DFT results

formula & space group & case & functional & exfoliation energy from HSE06 with the Tkatchenko–Scheffler correction [meV/Å²] \\
\hline
orthorhombic GeS & Pnma & scheme: MBD-FI, parts: layers & HSE06+TS & 32.4 \\